Computed values

## bare In<sub>0.5</sub>Ga<sub>0.5</sub>As(110) surface, recoil ejection of In from the surface, single trajectory, In bonded to 3 As atoms of the slab and 0.71 Å lower than the highest atom, given 6.059 eV of kinetic energy along the outward normal, 1.46 nm² supercell, T = 0 K
r²SCAN molecular dynamics results
In rise (t = 16.68 fs): 0.52 Å
In rise (t = 35.16 fs): 1.06 Å
In rise (t = 52.34 fs): 1.50 Å
In rise (t = 74.9 fs): 2.04 Å
In rise (t = 98.77 fs): 2.57 Å
In rise (t = 119.97 fs): 3.02 Å